Calculated properties

compound	functional	remark	reaction energy (each species adsorbed separately) [eV]
H atom transfer from adsorbed H2O to the Al-terminated NiAl(100) surface, leaving OH*	rev-vdW-DF2	not checked against measurements	-1.54